Calculated properties

| Formula | Space group | System | Functional | Remark | Result |
|---|---|---|---|---|---|
| Mg3ZnHf4Co6 | Pm | - | HSE | - | calculated band gap 0.0 eV |
| Fe6NbTi5 | #71 | - | SevenNet-l3i5 (machine-learned potential) | - | lowest optical phonon at the zone centre (negative if imaginary) 116.9 cm⁻¹ |
| Mo3Sb | #223 | - | GGA-PBEsol | - | volume 16 Å³ per atom |
| SnAlFe | #107 | +2.25% (001) biaxial strain, out-of-plane dimension fixed | GGA-PBEsol | - | density of states within about 0.2 eV of the Fermi level 0.197 states/eV per atom; mean Fermi velocity 5.910 10⁵ m/s; spin polarisation near the Fermi level 92.45 %; largest spin moment on one atom 1.213 μB; magnetocrystalline anisotropy (positive for an easy axis) 0.028 meV/atom; magnetocrystalline anisotropy per volume (positive for an easy axis) 0.282 MJ/m³ |
| AlFeNaH6 | #149 | biaxial ε∥ = -0.75%, (0001) plane | r²SCAN | doubtful | hole mass (harmonic mean over directions) 6.316 m_e |
| SrCuO2 | Cmcm | +2% uniaxial strain along [010], other dimensions held | GGA-PBEsol | - | density of states within about 0.2 eV of the Fermi level 0.724 states/eV per atom; spin polarisation near the Fermi level -2.34 %; largest spin moment on one atom 0.151 μB |
| AsOFCl2 | #14 | at 1 GPa | rev-vdW-DF2 | - | electron effective mass 0.79 electron masses |
| Zn2GeSnAs4 | I-42m | - | MACE-MPA-0 (machine-learned potential) | without LO-TO splitting | highest zone-center phonon 246 cm⁻¹ |
| CdSr2GeN | #11 | - | HSE | - | calculated band gap 0.0 eV |
| SnInAu2 | #123 | - | GGA-PBEsol | without LO-TO splitting | highest zone-center phonon 168 cm⁻¹ |
| ordered Ge0.5Si0.5O2 | #113 | biaxial ε∥ = +1.6%, (100) plane | GGA-PBEsol | - | volume 9 Å³ per atom |
| LaGdNi4Ga2 | P-6m2 | - | PET-OMat-S (machine-learned potential) | - | lowest optical phonon at the zone centre (negative if imaginary) 57.13 cm⁻¹ |